monoclinic ZrO2, Pd atom occupying a Zr lattice site, net spin 1 μB at charge -1 and 0 μB at charge -2, in a metastable form at charge -2; DFT-HSE06 (remark: a lower electronic state was found; such values missed their lab check); reorganisation energy λ for q = -1, starting at the q = -2 equilibrium geometry 1.04 eV; Huang–Rhys factor S for relaxation in charge state -1 from the geometry of charge state -2 23; ħΩ (charge -1, -1/-2 configuration coordinate) 40 meV; reorganisation energy λ for q = -2, starting at the q = -1 equilibrium geometry 1.05 eV; Huang–Rhys factor S for relaxation in charge state -2 from the geometry of charge state -1 25; ħΩ (charge -2, -1/-2 configuration coordinate) 36 meV